tetragonal CuIn3As2Se2 in P-4m2 was studied in PBE0, where its calculated direct band gap equals 1.103 eV.